Simulation summary

scalar-relativistic PBE0 gives a free pair of neutral lithium and manganese atoms (pair energy minus the sum of the isolated-atom energies, lowest state found) (remark: not checked against measurements) a pair potential V(r) at r = 0.3 Å of 703.8 eV, a pair potential V(r) at r = 0.35 Å of 477.7 eV, a pair potential V(r) at r = 0.4 Å of 336.1 eV, a pair potential V(r) at r = 0.45 Å of 244.4 eV, a pair potential V(r) at r = 0.5 Å of 182.8 eV and a pair potential V(r) at r = 0.6 Å of 108.1 eV.